Calculated properties

| Formula | Space group | Functional | Result |
|---|---|---|---|
| TaPt$_6$Cu intermetallic | P4/mmm, tetragonal | DFT-r2SCAN | NN Pt–Cu separation 2.76 angstrom; distance between nearest platinum atoms 2.76 angstrom; NN Ta–Pt separation 2.76 angstrom |
| nickel tin antimonide (Ni$_2$SnSb) | P$\bar{6}$m2, hexagonal | DFT-r2SCAN | distance between nearest nickel atoms 2.50 angstrom; NN Ni–Sb separation 2.60 angstrom; NN Ni–Sn separation 2.61 angstrom |